## carbon dioxide (CO₂) (Pnma, No. 62), at 1.5 GPa
r2SCAN+D3(BJ) results
computed band gap: 7.4 eV